- Ca3Ga2O6 in I4/mmm: hybrid DFT (HSE06) formation energy -2.5 eV per atom